Q: What does HSE06 on r2SCAN geometries give for a Zn atom (bonded to 4 O; 3.60 Å from the defect) at interstitial H (charge +1; as a hydroxyl; nearest metals Zn at 2.4 Å, In at 2.5 Å, In at 2.7 Å, In at 2.7 Å and Zn at 3.6 Å) in low-density amorphous InGaZnO4 (5.24 g/cm³) (remark: such values missed their lab check; a learned potential made the glass)?
A: The ⁶⁷Zn NQCC (C_Q) is -23.1 MHz.